Calculated properties

YCuAu2 (space group P4/mmm) by optB86b-vdW → calculated bandgap 0.00 eV
ScPd5Sb (space group P4/mmm) by hybrid DFT (HSE06) → calculated bandgap 0.00 eV
orthorhombic Cd₂MgSSe₂ (space group Cmc2₁) by r2SCAN+SOC → calculated bandgap 1.88 eV
rhombohedral AuSr₂P (space group R3m), constrained to the Ba₂AuP lattice by hybrid DFT (HSE06) → calculated bandgap 1.29 eV
cubic AlInTlAgF₆ (space group F4̄3m) by rMS-RPBEl → calculated bandgap 3.35 eV
monoclinic Na₂CaSiSTe₃ (space group Cm), constrained to the CaAg₂SiSTe₃ lattice by hybrid DFT (HSE06) → calculated bandgap 2.52 eV
Pt2Si3 (space group P63/mmc) by rMS-RPBEl → calculated bandgap 0.00 eV
monoclinic CoSrS₂O₈ (space group C2/m), constrained to the BaCoS₂O₈ lattice by hybrid DFT (HSE06) → calculated bandgap 4.96 eV